| formula | symmetry | case | measured | method | result |
|---|---|---|---|---|---|
| spinel nickel germanate | - | - | - | r2SCAN+U | wavenumber of the most intense infrared absorption band 656 cm⁻¹; IR intensity of the strongest mode 1980 km/mol per formula unit; total IR intensity per unit volume 57.16 km/mol per Å³; strength of the most intense infrared absorption line normalised to the summed strength of all lines 50 %; frequency of the highest optical mode at q = 0 neglecting LO–TO splitting 755 cm⁻¹ |
| Rh4In3Ga | Im-3m | - | - | r2SCAN+rVV10 | mass density 10.99 g/cm3; decomposition energy (negative if stable) 51 meV/atom; crystal binding energy relative to isolated atoms 4.82 eV per atom; D(E_F) 0.56 per eV per atom |
| InSiAs | Imm2 | - | - | TASK | calculated energy difference ΔE_g between the smallest direct and fundamental band gaps in TASK 0.11 eV |
| RbNaO | P4/nmm | - | - | DD-r2SCANH with spin-orbit coupling | calculated E_g 5.2 eV |
| Ti2SnO6 | P4_2/mnm | - | - | G0W0 with spin-orbit coupling | calculated E_g 3.4 eV |
| Ag2SnSeS2 | Cc | gap: HSE06, wavelength: 589, thickness: 500 | - | r2SCAN with independent particles and HSE06's gap, at long wavelengths | index of refraction n(λ → ∞) at the independent-particle level 2.81; Δn(ω→0) in the IPA 0.159 |
| 8H-silicon carbide | - | - | band gap 2.86 eV (8H, indirect, exciton gap) | hybrid DFT (HSE06) | calculated E_g 2.7 eV |
| Hg2PbSiP4 | I-4 | - | - | hybrid DFT (HSE06) | net spin moment 0.0 Bohr magnetons per atom |